Simulation summary

formula, symmetry, functional, volume [Å³/atom]
Ta-W-Os-Cu compound Ta₅W₂Os₂Cu, "R3̄m, no. 166", DFT-PBE, 16.4
cesium telluride CsTe, "Immm, no. 71", DFT-r2SCAN, 59.3
ThTi2N4, Fd-3m, DFT-r2SCAN, 13.0
magnesium zinc tungsten oxide Mg₂ZnWO₆, "R3, no. 146", DFT-HSE06, 10.5
Ni-Be compound Ni₁₁Be₉, "C2/m, no. 12", DFT-r2SCAN, 8.9
Sc-Au-Cd compound ScAu₂Cd, "Fm3̄m, no. 225", DFT-r2SCAN, 18.8
lithium osmium tungsten oxide LiOsWO₆, "P4̄2₁m, no. 113", r2SCAN+U, 10.9
TlTi₂C MAX phase, -, r2SCAN+rVV10, 15.1